When PbSn3Te3Se in Amm2 is calculated with PET-OMAD-S (machine-learned potential), the enthalpy of formation is -0.3 eV per atom.